DFT results

compound, space group, system, method, remark, ΔE_sub [eV]
Sc2MnS4, C2/m, "Fe incorporated on the Mn sublattice (FeMn), substituted fraction x = 1/4", r²SCAN, -, 1.37
stibnite Sb2S3, -, "Pb incorporated on the Sb sublattice (PbSb) (3-fold site), substituted fraction x = 1/16", vdW-DF3-opt1, doubtful: it includes the strain energy of another functional's geometry, 0.26
InGa5P6, R3, "Si substituting for In, 1 in 4", LDA, doubtful: it includes the strain energy of another functional's geometry, 0.80
SbTe, P-3m1, "Bi incorporated on the Sb sublattice (BiSb) (site 1 of 3), substituted fraction x = 1/24", rVV10, -, -0.25
RhCu2, P-3m1, "Co incorporated on the Rh sublattice (CoRh), substituted fraction x = 1/9", vdW-DF, doubtful: it includes the strain energy of another functional's geometry, 0.07
MgZn3Si2O8, Imm2, "Li incorporated on the Mg sublattice (LiMg), substituted fraction x = 1/4", r²SCAN, -, 2.80
HfTi5C3, C2/m, "Sc incorporated on the Hf sublattice (ScHf), substituted fraction x = 1/4", HSE, doubtful: it includes the strain energy of another functional's geometry, 0.46
In2Ga2PAs3, Pm, "N incorporated on the As sublattice (NAs) (site 6 of 6), substituted fraction x = 1/12", GGA-PBEsol, -, 1.32
ilmenite-type ZnGeO3, -, "Mn incorporated on the Ge sublattice (MnGe), substituted fraction x = 1/8", GGA-PBEsol, -, 0.00
Hf3Rh2Al3, P-62m, "Ge incorporated on the Al sublattice (GeAl), substituted fraction x = 1/9", r²SCAN+SOC, doubtful: it includes the strain energy of another functional's geometry, -0.06
WMoSeTe3, Pmm2, "Sb incorporated on the Te sublattice (SbTe) (site 1 of 3), substituted fraction x = 1/12", rev-vdW-DF2, -, 1.17
LaMn2BSi2, P4/mmm, "N substituting for B, 1 in 4", r²SCAN+rVV10, -, -1.26
kesterite Cu2ZnSnSe4, I-4, "Pd substituting for Sn, 1 in 4", HSE, doubtful: it includes the strain energy of another functional's geometry, 2.20
Ag2HgSiS2Se2, C2, "Sb incorporated on the Se sublattice (SbSe), substituted fraction x = 1/8", r²SCAN+D3(BJ), doubtful: it includes the strain energy of another functional's geometry, 1.47
Pt3SeS5, -, "Sb incorporated on the Pt sublattice (SbPt) (next to 6 S) in a sheet, substituted fraction x = 1/9", GGA-PBEsol, -, 0.96
rock-salt ScN, Fm-3m, "Mo substituting for Sc, 1 in 16", r²SCAN+rVV10, -, 3.54
MgRhGa, P31m, "Sn substituting for Mg, 1 in 9", PET-MAD-S 1.6 (machine-learned potential), -, 0.41
Al3BP3As, Pmm2, "C incorporated on the As sublattice (CAs), substituted fraction x = 1/4", HSE, doubtful: it includes the strain energy of another functional's geometry, 1.85
ω-WB2, -, "Bi incorporated on the W sublattice (BiW), substituted fraction x = 1/16", vdW-DF3-opt2, doubtful: it includes the strain energy of another functional's geometry, 7.34
M'-YTaO4, P2/c, "Pb incorporated on the Y sublattice (PbY), substituted fraction x = 1/4", LDA, doubtful: it includes the strain energy of another functional's geometry, 8.36
ZrPtIn, F-43m, "Ni incorporated on the Pt sublattice (NiPt), substituted fraction x = 1/8", SevenNet-l3i5 (machine-learned potential), -, 1.29
SnPtO4, P2/m, "Sb incorporated on the Sn sublattice (SbSn), substituted fraction x = 1/4", r²SCAN, doubtful, 1.35
LaSAt, R-3m, "As incorporated on the S sublattice (AsS), substituted fraction x = 1/8", LDA, doubtful: it includes the strain energy of another functional's geometry, 3.44
InSe, Pmmn, "Pb incorporated on the In sublattice (PbIn) (6-fold site), substituted fraction x = 1/12", GGA-PBEsol, -, -0.01